We ran transition-state theory on optB88-vdW//r2SCAN+rVV10 (no better than guessing on published processes) on the initial uptake of bis(ethylcyclopentadienyl)ruthenium after the inhibitor aniline (100 Pa; a layer with a one-molecule gap in each cell wherever it stays) on bare WC(0001), ending in W versus methylated amorphous SiO2 (a model of SiOCH), with 2.8 Si-CH3 and 1.4 OH per nm² (precursor pressure of 10 Pa) (remark: r2SCAN+rVV10 missed its lab check on sticking probabilities; first steps on ideal surfaces, not a film's selectivity; one patch of a glass that a learned potential made; the limits are for a further step that takes 1 s or no time; the slab may have a lower form; this approach missed its lab check on selectivity; uptake on SiOCH is rough; uptake on WC(0001) may be too high) and found that its lower limit of log10 of the uptake rate on WC(0001) over that on SiOCH (150 °C) is 14.4 and its upper limit of log10 of the uptake rate on WC(0001) over that on SiOCH (150 °C) is 18.1.